When the (110) zincblende BP surface (F-43m, no. 216) (8.0 Å film) is calculated with DFT-LDA (remark: doubtful: it includes the strain energy of another functional's geometry), the γ_surf is 2.37 J m-2. We ran CHGNet 0.3.0 (machine-learned potential) on the (11-20) As1 In2 Sb1 surface (P3m1, no. 156) (8.9 Å film) and found that its γ_surf is 0.13 J m-2. We ran LAK on the (001) Ge2 O6 Sn1 surface (C2/c, no. 15) (10.6 Å film) (remark: doubtful: it includes the strain energy of another functional's geometry) and found that its γ_surf is 1.60 J m-2. When the (111) Ca1 Cd3 surface (Pm-3m, no. 221) (13.2 Å film) is calculated with r2SCAN meta-GGA (remark: doubtful: it includes the strain energy of another functional's geometry), the γ_surf is 0.52 J m-2. We ran MACE-MPA-0 (machine-learned potential) on the (11-20) As1 Cl1 In1 Li1 surface (R3m, no. 160) (4.2 Å film) and found that its γ_surf is 0.37 J m-2. When the (11-20) Ge3 Pb1 Si2 surface (P3m1, no. 156) (8.3 Å film) is calculated with PET-OMat-S (machine-learned potential), the γ_surf is 0.69 J m-2. When the (11-20) Al1 O4 Sc1 Zn1 surface (R3m, no. 160) (4.8 Å film) is calculated with DFT (PBE) (remark: doubtful: it includes the strain energy of another functional's geometry), the γ_surf is 1.41 J m-2. When the (100) surface of Mg3SSeTe (Imm2) (4.3 Å film) is calculated with PET-MAD-S 1.6 (machine-learned potential) (remark: doubtful: the cells may differ in a second way, such as a distortion that only some of them made, so their differences needn't come from the stated change), the γ_surf is 0.41 J m-2. We ran MACE-MPA-0 (machine-learned potential) on the (11-20) Pb5 S1 Se2 Te2 surface (R3m, no. 160) (8.8 Å film) and found that its γ_surf is 0.20 J m-2. We ran PET-OMAD-S (machine-learned potential) on the (001) surface of AgAs2 (Pnnm) (4.5 Å film) and found that its γ_surf is 0.68 J m-2. We ran r2SCAN meta-GGA on the (110) surface of L10 PdAu (P4/mmm) (8.0 Å film) (remark: doubtful: it includes the strain energy of another functional's geometry) and found that its γ_surf is 1.41 J m-2. We ran r2SCAN meta-GGA on the (110) N1 Na1 O2 surface (Imm2, no. 44) (15.2 Å film) and found that its γ_surf is 0.17 J m-2. When the (110) Bi1 Hf1 Zn1 surface (P4/mmm, no. 123) (4.6 Å film) is calculated with r2SCAN meta-GGA (remark: doubtful: it includes the strain energy of another functional's geometry), the γ_surf is 0.60 J m-2. When the (11-20) Co1 Fe2 Mn1 surface (P3m1, no. 156) (4.9 Å film) is calculated with DFT (PBE) (remark: doubtful: it includes the strain energy of another functional's geometry), the γ_surf is 3.96 J m-2. When the (11-20) Al1 In2 N1 Sb2 surface (P3m1, no. 156) (6.2 Å film) is calculated with optB88-vdW (remark: doubtful: it includes the strain energy of another functional's geometry), the γ_surf is 0.38 J m-2. When the (010) Al3 As3 Ga2 P2 surface (Cm, no. 8) (5.9 Å film) is calculated with DFT-LDA (remark: doubtful: it includes the strain energy of another functional's geometry), the γ_surf is 1.01 J m-2. We ran DFT (PBE) on the (10-10) wurtzite AlN surface (P6₃mc, no. 186) (8.1 Å film) and found that its γ_surf is 2.09 J m-2. When the (001) alpha-cristobalite GeO₂ surface (9.0 Å film) is calculated with DFT (PBEsol), the γ_surf is 1.55 J m-2. We ran revPBE on the (110) B2 VMn surface (4.0 Å film) (remark: doubtful: it includes the strain energy of another functional's geometry) and found that its γ_surf is 2.89 J m-2. When the (11-20) surface of GeSi2C2Sn (P3m1) (7.1 Å film) is calculated with MACE-MPA-0 (machine-learned potential), the γ_surf is 0.88 J m-2. When the (010) C1 Hf2 N3 V2 surface (C2/m, no. 12) (6.1 Å film) is calculated with DFT-LDA (remark: doubtful: it includes the strain energy of another functional's geometry), the γ_surf is 3.13 J m-2. We ran r2SCAN meta-GGA on the (111) Cu surface (Fm-3m, no. 225) (8.4 Å film) (remark: doubtful: it includes the strain energy of another functional's geometry) and found that its γ_surf is 1.52 J m-2. When Cu (Fm-3m) is measured, the mean surface energy is 1.725 J/m² (crystal-vapour). When the (100) N1 Ru1 W1 surface (P4/nmm, no. 129) (4.2 Å film) is calculated with DFT (PBE), the γ_surf is 2.11 J m-2. When the (11-20) Cd2 S3 Zn1 surface (P3m1, no. 156) (8.1 Å film) is calculated with DFT (PBE), the γ_surf is 0.32 J m-2. When the (11-20) Al1 Ga1 In2 P4 surface (P3m1, no. 156) (4.0 Å film) is calculated with DFT (PBE), the γ_surf is 0.48 J m-2. When the (001) Cu1 P2 surface (P2₁/c, no. 14) (3.5 Å film) is calculated with MACE-MPA-0+D3(BJ) (machine-learned potential), the γ_surf is 1.11 J m-2. We ran optB88-vdW on the (11-20) C1 N1 Zr2 surface (R-3m, no. 166) (8.2 Å film) (remark: doubtful: it includes the strain energy of another functional's geometry) and found that its γ_surf is 3.20 J m-2. When the (010) Nb1 P2 Ta1 surface (Pc, no. 7) (14.1 Å film) is calculated with r2SCAN meta-GGA (remark: doubtful: it includes the strain energy of another functional's geometry), the γ_surf is 2.40 J m-2. When the (11-20) Y₂C electride surface (9.0 Å film) is calculated with PET-OMAD-S (machine-learned potential), the γ_surf is 1.16 J m-2. We ran DFT (PBE) on the (010) As1 In3 P2 surface (Imm2, no. 44) (12.8 Å film) and found that its γ_surf is 0.59 J m-2. When the (10-10) surface of MnNbP2 (P-3m1) (5.6 Å film) is calculated with PET-OMat-S (machine-learned potential), the γ_surf is 1.35 J m-2. We ran PET-OMat-S (machine-learned potential) on the (001) B1 ZnO surface (10.7 Å film) and found that its γ_surf is 0.57 J m-2.